When CaCo2O4 (space group Pmmn) is calculated with r2SCAN+U, the ΔE_f is -1.88 eV per atom.